Simulation summary

aluminum (Al) (space group I4/mmm, #139); r2SCAN+SOC (remark: doubtful); electronic density of states near the Fermi level (within about 0.4 eV): 0.345 states/eV per atom